With r2SCAN, we obtain for Sc5Hf3N8 [R-3m] a bulk modulus of 237 GPa.
Calculations on InAsO₄ (indium orthoarsenate) [Cmcm] with r2SCAN yield a formation energy of -1.6 eV/atom. Experiment gives InAsO4 (phase not stated) a formation enthalpy of -233.8 kcal/mol (298 K).